First-principles data

Formula & Space group & System & Theory & Result \\
\hline
Al2 La1 Lu1 O6 & P4/mmm & - & HSE06@PBE & computed band gap E$_{g}$ 4.90 eV \\
Cd3 In1 & Pm$\bar{3}$m & - & PET-OMat-S (machine-learned potential) & average volume per atom 24.2 Å³ per atom \\
Bi1 I6 Sb1 & - & sheet, -2% uniaxial strain along the shortest lattice vector & HSE06 & conduction band minimum below the vacuum level 3.90 eV \\
Hf1 O6 Ru1 Sr2 & I4/m & ε = +2.4% along [110], all other strain components zero & GGA-PBE & computed band gap E$_{g}$ 0.00 eV \\